Computed values

Pb2CdS3 in I4/mmm, +1.5% biaxial strain in the (110) plane
functional: HSE06
calculated bandgap: 0.94 eV

Ba2Nb5O9 in P4/mmm, +2.25% equibiaxial strain in (100)
functional: HSE06
calculated bandgap: 0.00 eV